Computed values

[r2SCAN meta-GGA] lithium niobate-type ZnGeO3, Re_{Ge}, on 1 of 8 sublattice sites (remark: doubtful: differences from other cells or methods may come from unequal k-meshes, smearings or other settings): max. atomic spin moment ms = 1.690 Bohr magnetons
[TASK] Fr2TeS2 (110) (Cmc2_1), 6.4 Å slab: valence band maximum below the vacuum level = 3.11 eV
[HSE06 hybrid DFT] RbTiSe2 (C2/c), (001) surface, 5.5 Å film: surface energy per unit area = 0.54 J/m2
[r2SCAN meta-GGA] Zr8La (I4/mmm): calculated E_gap = 0.00 eV
[DFT (PBEsol)] η-carbide-type Ni2Ti4O, Pt_{Ni}, on 1 of 8 sublattice sites (remark: doubtful: the cells may be in different spin or electronic states, so their differences needn't come from the stated change): spin polarisation in the vicinity of the Fermi level = 0.02 %, total spin moment per cell = 0.583 Bohr magnetons, max. atomic spin moment ms = 0.179 Bohr magnetons
[DFT (PBEsol)] Ni3Cu (R-3m), (11-20) surface, 4.9 Å film: total magnetic moment per atom = 0.46 μ_B/atom
[DFT-LDA] TlYGeBr6, (11-20)-cut slab, ca. 14 Å thick, in the ordered crystal's own setting, outermost Br sites occupied by I: valence band maximum below the vacuum level = 6.57 eV
[DFT (PBEsol)] NiNbTa (010) (Fddd), 6.3 Å slab: work function = 4.35 eV
[HSE06 hybrid DFT] ScY2Ge2 (100) (P4/mbm), 10.9 Å slab: work function = 2.99 eV
[HSE06 hybrid DFT] ScAgP2O7 (C2): calculated maximum gap around the Fermi energy = 4.963 eV, calculated E_LUMO − E_HOMO = 4.963 eV
[r2SCAN meta-GGA] Pt6PdNi (P4/mmm), neutral Pd-on-Pt antisite (next to 4 Pd and 8 Pt), 32-atom cell (remark: doubtful: the cells may be in different spin or electronic states, so their differences needn't come from the stated change): maximum host-atom displacement = 0.021 Å
[HSE06 hybrid DFT] Rb2AsP2 (Fmmm): cell length a = 9.227 Å, lattice parameter b = 9.866 Å, c-axis lattice parameter = 14.88 Å